Formula & Symmetry & Case & lab value & Functional & Remark & Result \\
\hline
YRh4Ga2Al & R-3m & neutral Y vacancy, 32-atom cell, from the pure elements & - & BEEF-vdW & doubtful: it includes the strain energy of another functional's geometry & energy of formation 2.24 eV \\
tetragonal InAgS$_2$ & - & - & a = 5.828, c = 11.19 Å (chalcopyrite, 298 K, low-temperature form) & DFT-PBEsol & - & lattice constant a 5.801 Å; unit cell dimension c 11.34 Å \\
SnCuScS$_3$ & P2$_1$/m, no. 11 & neutral interstitial He atom (He$_\text{i}$), supercell of 36 atoms & - & RS-DDH & doubtful: the cells may differ in a second way, such as a distortion that only some of them made, so their differences needn't come from the stated change & calculated maximum bandgap in the neighbourhood of the Fermi energy 1.703 eV; calculated E$_{LUMO}$ − E$_{HOMO}$ 1.703 eV \\
Cu$_4$Rh$_2$La & I4/mmm, no. 139 & neutral La on the Rh site (LaRh), vs. pure elements, 28 atoms/cell & - & DFT-PBEsol & - & energy of formation 0.78 eV \\
Ca2PtAl3 & P63/mmc & neutral B interstitial, 36-atom cell, from the pure elements & - & DFT-r2SCAN & - & energy of formation 1.61 eV \\
GaN & - & film, in (110) orientation,, about 8 Å thick, with aluminum in place of the outermost gallium & - & DFT-HSE06 & - & ionization potential (IP) 5.08 eV \\
FeSc$_2$S$_4$ & I4$_1$/amd, no. 141 & neutral interstitial Cu atom (Cu$_\text{i}$), supercell of 28 atoms & - & PBEsol+DMFT & - & largest lasting magnetic moment of any d shell in the paramagnetic regime 3.373 μB; highest instantaneous on-site magnetic moment of the d electrons 3.447 μB \\
AgYCaS$_3$ & C2/m, no. 12 & Te replacing S (TeS) (next to 4 Ag and 2 Y), 1 in every 18 substituted & - & DFT-HSE06 & - & calculated maximum bandgap in the neighbourhood of the Fermi energy 1.276 eV; calculated E$_{LUMO}$ − E$_{HOMO}$ 1.276 eV \\
Zn$_2$HgMg$_2$Te$_5$ & Imm2, no. 44 & - & - & DFT-HSE06 & - & formation energy -0.71 eV per atom \\
Al$_2$W$_3$Ti$_3$C$_4$ & P3m1, no. 156 & neutral W-site vacancy (VW) (site 2 of 3), vs. pure elements, 48 atoms/cell & - & r2SCAN+SOC & doubtful: it includes the strain energy of another functional's geometry & energy of formation 0.19 eV \\
Ge$_6$SiC(11-20) surface & R3m, no. 160 & 9.5 Å thick & - & r2SCAN+SOC & - & ionization potential (IP) 4.75 eV \\
CuAgCo & C2/m, no. 12 & - & - & DFT-PBEsol & - & atomic volume 12.9 Å3/atom \\